Simulation summary

InAgLiCl3 (space group Imm2); DFT-LDA (remark: doubtful: it includes the strain energy of another functional's geometry); mixing energy relative to Li2InCl3 and Ag2InCl3 in the Immm structure: 5.109 meV/atom